First-principles data

the reaction Ru(acac)2(CO)2(g) + 2 Al(CH3)3(g) → Ru(s) + 2 Al(acac)(CH3)2(g) + 3/4 Hacac(g) + 1/4 CO2(g), Hacac: acetylacetone (enol), acac: acetylacetonate by CCSD(T) with measured sublimation enthalpies -> ΔH_298K for the reaction -4.47 eV
reaction Mo(N(CH3)2)4(g) + 2 NH3(g) → Mo(s) + 2 CH3NCH2(g) + 4 CH3NH2(g) by CCSD(T) with measured sublimation enthalpies -> ΔH_298K for the reaction 0.34 eV
the reaction 6 AlH3(N(CH3)3)(g) + RhF6(g) → Rh(s) + 6 AlF(g) + 6 N(CH3)3(g) + 9 H2(g) by ωB97M(2) with measured sublimation enthalpies (remark: the same calculation in ωB97M-V missed its lab check) -> ΔH_298K for the reaction -8.61 eV
the reaction Ir(cod)Cp(g) + 26 HCOOH(g) → Ir(s) + 39 CO(g) + 43/2 H2(g) + 13 H2O(g), cod: 1,5-cyclooctadiene by ωB97M-V with measured sublimation enthalpies (remark: this method missed its lab check) -> ΔH_298K for the reaction 24.62 eV